Simulation summary

HSE06 on r²SCAN geometries gives an O atom (bonded to 1 In, 1 Ga and 1 Zn; 2.78 Å from the defect) at interstitial H (charge -1; as H on metal; nearest metals Ga at 1.8 Å, In at 1.9 Å, Ga at 2.8 Å, Ga at 3.0 Å and Zn at 3.2 Å) in amorphous 1:4:1 indium-gallium-zinc oxide (remark: such values missed their lab check; a learned potential made the glass; usually not the lowest form at this charge) a quadrupole coupling C_Q of ¹⁷O of 5.23 MHz.

HSE06 on r²SCAN geometries gives an O atom (bonded to 3 Ga; 3.50 Å from the defect) at interstitial H (charge -1; as a hydroxyl; nearest metals Ga at 2.4 Å, Ga at 2.5 Å, Ga at 2.6 Å, Ga at 2.8 Å and Zn at 3.0 Å) in a-Ga-Zn-O (cation ratio Ga:Zn = 2:1) (remark: such values missed their lab check; a learned potential made the glass; metals trap two of the electrons; includes a lasting rearrangement of the glass) a quadrupole coupling C_Q of ¹⁷O of 5.37 MHz.

LAK on r²SCAN geometries gives an O atom (bonded to 4 Zn; 3.30 Å from the defect) at an O vacancy holding one H (charge -1; as H on metal; the missing O was bonded to 1 In and 3 Zn; nearest metals Zn at 1.6 Å, Zn at 1.9 Å, In at 2.1 Å, Zn at 2.5 Å and Zn at 3.1 Å) in amorphous In-Zn oxide (In:Zn = 1:5) (remark: such values missed their lab check; a learned potential made the glass; it may ionize in a larger cell; metals trap two of the electrons, and in HSE06 such forms are almost never as stable as charge +1; the sign means little, as η is near 1) a quadrupole coupling C_Q of ¹⁷O of 1.92 MHz.

HSE06 on r²SCAN geometries gives an O atom (bonded to 1 Ga and 3 Zn at 1.84 to 2.30 Å) in a-Ga-Zn-O (cation ratio Ga:Zn = 1:2) (defect-free quenched configuration #3) (remark: such values missed their lab check; a learned potential made the glass) a quadrupole coupling C_Q of ¹⁷O of 3.34 MHz.

r²SCAN predicts that an O atom (bonded to 1 In and 2 Ga; 3.30 Å from the defect) at interstitial H (charge -1; as a hydroxyl; nearest metals Ga at 2.6 Å, Ga at 2.6 Å, Ga at 2.8 Å, Ga at 2.8 Å and In at 3.0 Å) in a-In-Ga-O (cation ratio In:Ga = 1:5) (remark: such values missed their lab check; a learned potential made the glass; the structure isn't a minimum in HSE06; metals trap two of the electrons, and in HSE06 such forms are almost never as stable as charge +1; includes a lasting rearrangement of the glass) has a quadrupole coupling C_Q of ¹⁷O of 6.32 MHz and a field-gradient asymmetry η of 0.27.

r²SCAN predicts that an O atom (bonded to 3 Ga; 2.83 Å from the defect) at interstitial H (charge +1; as a hydroxyl; nearest metals Ga at 2.3 Å, Ga at 2.4 Å, Ga at 2.6 Å, Zn at 2.6 Å and Ga at 3.1 Å) in a-Ga-Zn-O (cation ratio Ga:Zn = 5:1) (remark: such values missed their lab check; a learned potential made the glass) has a quadrupole coupling C_Q of ¹⁷O of 5.75 MHz and a field-gradient asymmetry η of 0.10.

HSE06 on r²SCAN geometries predicts that an O atom (bonded to 1 In and 2 Zn; 3.72 Å from the defect) at an O vacancy holding one H (charge +1; as H on metal; the missing O was bonded to 2 In and 2 Zn; nearest metals Zn at 1.9 Å, In at 2.1 Å, In at 2.2 Å, Zn at 2.7 Å and Zn at 3.4 Å) in amorphous In-Zn oxide (In:Zn = 1:2) (remark: such values missed their lab check; a learned potential made the glass; includes a lasting rearrangement of the glass) has a quadrupole coupling C_Q of ¹⁷O of 4.63 MHz.

HSE06 on r²SCAN geometries gives an O atom (bonded to 2 In and 1 Ga; to 3 In and 1 Ga without the defect; 1.75 Å from the defect) at an O vacancy (charge +2; the missing O was bonded to 3 In; nearest metals In at 2.1 Å, In at 2.2 Å, In at 2.4 Å, Ga at 3.2 Å and In at 3.3 Å) in amorphous InGaZnO4 (remark: such values missed their lab check; a learned potential made the glass; the sign means little, as η is near 1) a quadrupole coupling C_Q of ¹⁷O of 2.94 MHz.

r²SCAN gives an O atom (bonded to 1 In and 2 Zn at 1.89 to 2.07 Å) in amorphous 2:1:3 indium-gallium-zinc oxide (defect-free quenched configuration #5) (remark: such values missed their lab check; a learned potential made the glass) a quadrupole coupling C_Q of ¹⁷O of 4.08 MHz and a field-gradient asymmetry η of 0.86.

HSE06 on r²SCAN geometries predicts that an O atom (bonded to 1 In, 2 Ga and 1 Zn at 1.86 to 2.22 Å) in amorphous 3:2:1 indium-gallium-zinc oxide (defect-free quenched configuration #4) (remark: such values missed their lab check; a learned potential made the glass) has a quadrupole coupling C_Q of ¹⁷O of 2.64 MHz.

r²SCAN predicts that an O atom (bonded to 1 In and 2 Ga; 3.80 Å from the defect) at interstitial H (charge +1; as a hydroxyl; nearest metals Zn at 2.3 Å, Ga at 2.3 Å, Zn at 2.8 Å, Ga at 2.9 Å and Ga at 3.0 Å) in amorphous In-Ga-Zn oxide (In:Ga:Zn = 1:3:2) (remark: such values missed their lab check; a learned potential made the glass; includes a lasting rearrangement of the glass) has a quadrupole coupling C_Q of ¹⁷O of 5.17 MHz and a field-gradient asymmetry η of 0.01.

LAK on r²SCAN geometries gives an O atom (neighbours Ga at 1.93 Å (which has 4 O), Ga at 1.94 Å (4 O), Ga at 1.97 Å (4 O), Zn at 2.20 Å (4 O); 1.89 Å from the defect) at an O vacancy (charge +2; the missing O was bonded to 2 Ga and 1 Zn; nearest metals Ga at 1.7 Å, Ga at 2.0 Å, Zn at 2.3 Å, Ga at 2.6 Å and Ga at 2.7 Å) in a-Ga-Zn-O (cation ratio Ga:Zn = 1:1) (remark: such values missed their lab check; a learned potential made the glass; the sign means little, as η is near 1) a quadrupole coupling C_Q of ¹⁷O of -2.69 MHz and a field-gradient asymmetry η of 0.81.

HSE06 on r²SCAN geometries predicts that an O atom (neighbours Zn at 1.88 Å (which has 3 O), In at 2.01 Å (4 O), In at 2.08 Å (6 O); 2.96 Å from the defect) at an O vacancy holding one H (charge +1; as H on metal; the missing O was bonded to 1 In, 1 Ga and 1 Zn; nearest metals Ga at 1.9 Å, Zn at 2.2 Å, Zn at 2.7 Å, In at 3.0 Å and Ga at 3.7 Å) in amorphous 2:1:2 indium-gallium-zinc oxide (remark: such values missed their lab check; a learned potential made the glass) has a quadrupole coupling C_Q of ¹⁷O of 5.45 MHz and a field-gradient asymmetry η of 0.15.

r²SCAN gives an O atom (neighbours Ga at 1.85 Å (which has 4 O), Ga at 1.91 Å (3 O), Ga at 1.92 Å (4 O); 2.61 Å from the defect) at interstitial H (charge -1; as H on metal; nearest metals Ga at 1.5 Å, Ga at 2.2 Å, Ga at 2.7 Å, Ga at 2.8 Å and Ga at 2.9 Å) in glassy Ga2O3 (remark: such values missed their lab check; a learned potential made the glass; usually not the lowest form at this charge) a quadrupole coupling C_Q of ¹⁷O of 5.84 MHz and a field-gradient asymmetry η of 0.65.

HSE06 on r²SCAN geometries predicts that an O atom (bonded to 1 In and 2 Ga; 3.92 Å from the defect) at an O vacancy (charge +2; the missing O was bonded to 1 In and 2 Ga; nearest metals Ga at 1.7 Å, Ga at 1.8 Å, In at 2.1 Å, Ga at 2.9 Å and Ga at 3.2 Å) in a-In-Ga-O (cation ratio In:Ga = 1:1) (remark: such values missed their lab check; a learned potential made the glass; includes a lasting rearrangement of the glass) has a quadrupole coupling C_Q of ¹⁷O of 5.78 MHz.

r²SCAN predicts that an O atom (bonded to 3 In and 1 Zn at 2.01 to 2.28 Å) in amorphous In-Zn oxide (In:Zn = 5:1) (defect-free, quenched sample 6) (remark: such values missed their lab check; a learned potential made the glass) has a quadrupole coupling C_Q of ¹⁷O of -1.79 MHz and a field-gradient asymmetry η of 0.65.

LAK on r²SCAN geometries predicts that an O atom (bonded to 4 In; 3.24 Å from the defect) at an O vacancy (charge +2; the missing O was bonded to 4 In; nearest metals In at 2.2 Å, In at 2.4 Å, In at 2.5 Å, In at 2.7 Å and In at 3.6 Å) in amorphous 4:1:1 indium-gallium-zinc oxide (remark: such values missed their lab check; a learned potential made the glass) has a quadrupole coupling C_Q of ¹⁷O of -2.36 MHz.

LAK on r²SCAN geometries gives an O atom (bonded to 3 In; 3.85 Å from the defect) at interstitial H (charge +1; as a hydroxyl; nearest metals In at 2.6 Å, In at 2.7 Å, In at 2.7 Å, In at 2.9 Å and In at 2.9 Å) in glassy In2O3 (remark: such values missed their lab check; a learned potential made the glass) a quadrupole coupling C_Q of ¹⁷O of 4.26 MHz.

r²SCAN predicts that an O atom (bonded to 1 In and 3 Zn; 3.94 Å from the defect) at interstitial H (charge -1; as a hydroxyl; nearest metals Zn at 2.5 Å, Zn at 2.6 Å, Zn at 2.7 Å, Zn at 2.7 Å and Zn at 2.8 Å) in a-In-Zn-O (cation ratio In:Zn = 1:3) (remark: such values missed their lab check; a learned potential made the glass; it may ionize in a larger cell; metals trap two of the electrons, and in HSE06 such forms are almost never as stable as charge +1; includes a lasting rearrangement of the glass) has a quadrupole coupling C_Q of ¹⁷O of -1.40 MHz and a field-gradient asymmetry η of 0.77.

r²SCAN predicts that an O atom (bonded to 2 In and 2 Ga; 3.93 Å from the defect) at interstitial H (charge -1; as a hydroxyl; nearest metals Ga at 2.3 Å, Ga at 2.4 Å, In at 2.6 Å, In at 2.8 Å and Ga at 3.0 Å) in a-In-Ga-O (cation ratio In:Ga = 2:1) (remark: such values missed their lab check; a learned potential made the glass; it may ionize in a larger cell; metals trap two of the electrons, and in HSE06 such forms are almost never as stable as charge +1; includes a lasting rearrangement of the glass; the sign means little, as η is near 1) has a quadrupole coupling C_Q of ¹⁷O of 1.88 MHz and a field-gradient asymmetry η of 0.96.

HSE06 on r²SCAN geometries gives an O atom (bonded to 1 In, 1 Ga and 1 Zn at 1.89 to 2.09 Å) in amorphous 2:3:1 indium-gallium-zinc oxide (defect-free quenched configuration #7) (remark: such values missed their lab check; a learned potential made the glass) a quadrupole coupling C_Q of ¹⁷O of -4.24 MHz.

HSE06 on r²SCAN geometries gives an O atom (bonded to 2 In and 2 Ga at 1.94 to 2.11 Å) in amorphous 1:2:1 indium-gallium-zinc oxide (defect-free quenched configuration #8) (remark: such values missed their lab check; a learned potential made the glass) a quadrupole coupling C_Q of ¹⁷O of -1.30 MHz.

r²SCAN predicts that an O atom (bonded to 3 In and 1 Zn; 3.95 Å from the defect) at an O vacancy holding one H (charge +1; as H on metal; the missing O was bonded to 3 In and 1 Zn; nearest metals Zn at 2.0 Å, In at 2.1 Å, In at 2.2 Å, In at 2.8 Å and In at 3.5 Å) in a-In-Zn-O (cation ratio In:Zn = 2:1) (remark: such values missed their lab check; a learned potential made the glass) has a quadrupole coupling C_Q of ¹⁷O of 3.13 MHz and a field-gradient asymmetry η of 0.41.

r²SCAN predicts that an O atom (bonded to 4 In at 2.15 to 2.33 Å) in amorphous In-Ga oxide (In:Ga = 3:1) (defect-free, quenched sample 7) (remark: such values missed their lab check; a learned potential made the glass; the sign means little, as η is near 1) has a quadrupole coupling C_Q of ¹⁷O of 1.62 MHz and a field-gradient asymmetry η of 0.95.